{"formula": "tetragonal Hf2ZrLiN", "sg": "P4/mmm", "xc": "r2SCAN+SOC", "ΔHf [eV per atom]": -0.60}
{"formula": "tetragonal RbKCa2P2", "sg": "P4mm", "xc": "r²SCAN", "ΔHf [eV per atom]": -0.96}